DFT results

a-InGaZnO4 (cooling rate 270 K/ps), In atom (bonded to 5 O at 2.06 to 2.24 Å), defect-free, melt-quenched sample 8 / HSE06 on r²SCAN geometries (remark: such values missed their lab check, which had only other elements; a learned potential made the glass; the sign means little, as η is near 1) / indium-115 quadrupolar coupling C_Q 100 MHz